{"formula": "the gas-phase dissociative ionization e⁻ + Sn(SMe)4 → Sn(SMe)3⁺ + SMe + 2 e⁻", "xc": "PBE0-D3(BJ)//ωB97X-D3(BJ)", "remark": "not checked against measurements", "minimum energy thermochemically required for the reaction at 0 K [eV]": 9.26}
{"formula": "the gas-phase dissociative electron attachment e⁻ + AsS2 → AsS⁻ + S", "xc": "PBE0-D3(BJ)//ωB97X-D3(BJ)", "remark": "not checked against measurements", "minimum energy thermochemically required for the reaction at 0 K [eV]": 1.05}
{"formula": "gas-phase ion-pair formation e⁻ + BMe2(StBu) → BMe(StBu)⁺ + CH3⁻ + e⁻", "xc": "B2GP-PLYP-D3(BJ)//ωB97X-D3(BJ)", "remark": "not checked against measurements", "minimum energy thermochemically required for the reaction at 0 K [eV]": 10.09}
{"formula": "the gas-phase dissociative ionization e⁻ + AsHMe → AsH + CH3⁺ + 2 e⁻", "xc": "B2GP-PLYP-D3(BJ)//ωB97X-D3(BJ)", "remark": "not checked against measurements", "minimum energy thermochemically required for the reaction at 0 K [eV]": 12.21}
{"formula": "gas-phase dissociative electron attachment e⁻ + AlHEt → AlH + C2H5⁻", "xc": "r²SCAN-D4//ωB97X-D3(BJ)", "remark": "not checked against measurements", "minimum energy thermochemically required for the reaction at 0 K [eV]": 2.27}
{"formula": "gas-phase dissociative electron attachment e⁻ + CH2FCH=CH2 → C2H3 + CH2F⁻", "case": "parent molecule: 3-fluoropropene", "xc": "CCSD(T)//ωB97X-D3(BJ)", "remark": "not checked against measurements", "minimum energy thermochemically required for the reaction at 0 K [eV]": 4.12}
{"formula": "electron-impact polar dissociation of YH gas to H⁻ + Y⁺", "xc": "PBE0-D3(BJ)//ωB97X-D3(BJ)", "remark": "not checked against measurements; a ground state's spin is unsure", "minimum energy thermochemically required for the reaction at 0 K [eV]": 8.30}
{"formula": "gas-phase electron-impact dissociative ionization HSCH2CH2SH + e⁻ → SH⁺ + CH2CH2SH + 2e⁻", "case": "parent molecule: 1,2-ethanedithiol", "xc": "CCSD(T)//ωB97X-D3(BJ)", "remark": "not checked against measurements", "minimum energy thermochemically required for the reaction at 0 K [eV]": 13.45}
{"formula": "the gas-phase ion-pair formation e⁻ + CF3 → CF2⁺ + F⁻ + e⁻", "xc": "ωB97M-V//ωB97X-D3(BJ)", "remark": "not checked against measurements", "minimum energy thermochemically required for the reaction at 0 K [eV]": 11.59}
{"formula": "electron-attachment-induced cleavage of vapor-phase PbCl2 into neutral PbCl and the atomic chlorine anion", "xc": "ωB97M-V//ωB97X-D3(BJ)", "remark": "not checked against measurements", "minimum energy thermochemically required for the reaction at 0 K [eV]": -0.22}
{"formula": "the gas-phase dissociative electron attachment e⁻ + B(OH) → B + OH⁻", "xc": "PBE0-D3(BJ)//ωB97X-D3(BJ)", "remark": "not checked against measurements", "minimum energy thermochemically required for the reaction at 0 K [eV]": 5.09}
{"formula": "gas-phase dissociative electron attachment e⁻ + disilazane → NSi2H6 + H⁻", "xc": "r²SCAN-D4//ωB97X-D3(BJ)", "remark": "not checked against measurements", "minimum energy thermochemically required for the reaction at 0 K [eV]": 3.74}
{"formula": "reaction InH(NH3)(g) + e⁻ → In(NH3)⁺(g) + H(g) + 2e⁻", "xc": "ωB97M-V//ωB97X-D3(BJ)", "remark": "not checked against measurements", "minimum energy thermochemically required for the reaction at 0 K [eV]": 7.52}
{"formula": "electron-attachment-induced cleavage of vapor-phase TiH2Cl into neutral TiHCl and the atomic hydrogen anion", "xc": "r²SCAN-D4//ωB97X-D3(BJ)", "remark": "not checked against measurements", "minimum energy thermochemically required for the reaction at 0 K [eV]": 1.86}
{"formula": "reaction H2Se(g) + e⁻ → SeH⁺(g) + H(g) + 2e⁻", "xc": "ωB97M-V//ωB97X-D3(BJ)", "remark": "not checked against measurements", "minimum energy thermochemically required for the reaction at 0 K [eV]": 13.03}
{"formula": "gas-phase dissociative ionization e⁻ + Ta(NEt)H3 → Ta(NEt)H2⁺ + H + 2 e⁻", "xc": "CCSD(T)//ωB97X-D3(BJ)", "remark": "not checked against measurements", "minimum energy thermochemically required for the reaction at 0 K [eV]": 10.40}